Computed values

At the PBEsol level, monoclinic TiPtSi2 (Pm, #6) shows a shortest center-to-vertex distance in the Ti coordination polyhedron of 2.520 Å and a distance from titanium to the furthest atom in its first coordination sphere of 3.028 Å. According to rigid-ion Morse (force field), SrZrO3 (Imma) has a relative energy vs. the Cmcm polymorph of 1.35 meV atom⁻¹. At the HSE06 level, a two-dimensional (2D) nanosheet of PtTe2 shows a CBM depth below vacuum of 4.01 eV. At the PBE level, rhombohedral ScAlO3 (R3c, #161) shows a directional harmonic mean hole mass ⟨1/mh*⟩⁻¹ of 1.104 m₀.